Computed values

| compound | case | method | remark | closest Cu-Si separation at the solute atom [angstrom] | closest Cu-Mo separation at the solute atom [angstrom] | q_Bader of the Cu solute [e] | Cu solute Voronoi volume [Å³] |
|---|---|---|---|---|---|---|---|
| Cu on the Mo site at the coincidence interface between the (110) face of tetragonal MoSi2 and two graphene layers | lowest-energy configuration, one solute atom per 0.71 nm² of interface, 4:13 surface-cell coincidence, in-plane rotation of 13.9°, in-plane strains of 2.1% and 1.8% in the graphene | r²SCAN+rVV10 | an idealized interface, with no sites tried inside the graphene | 2.40 | 2.98 | -0.21 | 15.8 |